- Ta5As4 (No. 87), (100) surface plane, As termination above Ta: r2SCAN mean of the two principal surface stresses (tension positive) -0.1 N/m
- beta-Al2TiO5 (Cmcm), F on O's site, site 8f at 0 0.04 0.62: r²SCAN with HSE06 band edges (0/+) thermodynamic transition level above the valence band edge 3.83 eV, (0/+) thermodynamic transition level below the conduction band edge 0.93 eV
- ordered BeTe0.75Se0.25 (No. 115), missing Be atom (v_Be), at (0, 0.5, 0.61), Wyckoff 2g, synthesis conditions most conducive to this defect: r²SCAN with HSE06 band edges (remark: further charges may be stable) formation energy in the -1 charge state with the Fermi level at the valence band maximum 2.18 eV, formation energy in the -2 charge state with the Fermi level at the valence band maximum 3.17 eV
- Sn4Se3S2 (No. 12), (31-2) surface plane, S termination above Sn4Se3: r²SCAN+rVV10 mean of the two principal surface stresses (tension positive) -0.5 N/m
- (V0.625Ga0.375)2O3 (No. 15), statistically disordered mixed crystal: r²SCAN+U enthalpy of mixing 18.2 meV/atom, mixing enthalpy interaction parameter 0.194 eV per shared site, mass per unit volume 5.44 g/cm3, volume in excess of the Vegard's law prediction 0.5 %
- YAgTeS (No. 166), (0001) surface plane, Ag termination above Te, from the bulk band edges: HSE06 valence band maximum below the vacuum level 5.00 eV
- Cu2ZrF8 (No. 23), (011) surface plane, F termination above CuF, from the bulk band edges: r2SCAN conduction band minimum below the vacuum level 6.10 eV
- Sr2BiIrO6 (No. 148), (11-20) surface plane, O termination above O and O: r2SCAN mean of the two principal surface stresses (tension positive) 0.4 N/m
- BaTi2O5 (Pnma), F on O's site, site 4c at 0.1 0.25 0.92: HSE06 (remark: further charges may be stable) (0/+) thermodynamic transition level above the valence band edge 3.83 eV, (0/+) thermodynamic transition level below the conduction band edge 0.70 eV
- benitoite-type KMgP3O9, missing O atom (v_O), Wyckoff 12l, x/a = 0.07, y/b = 0.41, z/c = 0.12: r²SCAN with HSE06 band edges (remark: further charges may be stable) photoluminescence linewidth at 300 K for recombination of a conduction-band electron with the defect in charge state +1 1.00 eV
- NiPtSb4 (P2/m), (110) surface, ending in 2 Sb over NiPt: r2SCAN workfunction 4.80 eV
- LaRh5Si2 (No. 71), (011) surface plane, a half-occupied layer of La termination above Rh: r2SCAN mean of the two principal surface stresses (tension positive) 2.1 N/m
- YPdSi2 (No. 62), (100) surface plane, a half-occupied layer of Pd termination above Y: r2SCAN γ_surf 1.52 J/m2
- BaPdWO6 (No. 149), (11-22) surface plane, O termination above 2 O: r2SCAN vertical relaxation of surface oxygen (negative towards the centre of the slab) -0.38 angstrom
- TaNbInC (No. 187), (10-11) surface plane, C termination above In and Nb and, on the other side, In termination above Ta: r2SCAN surface energy γ̄ (mean of top and bottom surfaces) 2.08 J/m2, half the trace of the mean surface stress tensor (tensile positive) 1.4 N/m
- Sr2Bi2O2Se3 (No. 12), missing Bi atom (v_Bi): r²SCAN with HSE06 band edges (remark: further charges may be stable) (2−/+) thermodynamic transition level above the valence band edge 0.51 eV, (2−/+) thermodynamic transition level below the conduction band edge 1.18 eV, (3−/2−) thermodynamic transition level above the valence band edge 0.67 eV, (3−/2−) thermodynamic transition level below the conduction band edge 1.02 eV